DFT results

1. NaSr4B3N6 [Im-3m], neutral boron self-interstitial, 28-atom cell: DD-PBE0 calculated gap between filled and empty levels 2.229 eV, net spin moment of the cell 1 μB, largest spin moment on one atom 0.089 μB
2. AgHg2AlSe4 [I-42m], indium replacing mercury, 1 in 8: DFT-PBEsol substitution energy -0.16 eV
3. L12 TiCo3 [Pm-3m], nickel replacing cobalt, 1 in 24: DFT-r2SCAN (remark: doubtful) substitution energy -0.34 eV
4. Hf2WAl2Ga [C2/m]: MACE-MPA-0 (machine-learned potential) formation energy -0.36 eV/atom
5. Ca2MnO4 [Pbam], (010) surface, 9.2 Å film: DFT-r2SCAN largest spin moment on one atom 2.682 μB
6. Pd4Au3Sn [I4/mmm], (100) facet, 6.3 Å film: DFT-HSE06 work function 4.84 eV
7. Sn4SiGe5 [Cm], bismuth replacing tin (site 2 of 4), 1 in 12: r2SCAN+SOC density of states within about 0.4 eV of the Fermi level 0.165 states/eV per atom
8. La2Y3 [R-3m]: DFT-PBEsol density of states within about 0.2 eV of the Fermi level 1.317 states/eV per atom, shear modulus (Hill average) 24.32 GPa, Young's modulus (Hill average) 59.78 GPa, elastic constant C11 75.74 GPa, elastic constant C12 19.19 GPa, elastic constant C13 15.99 GPa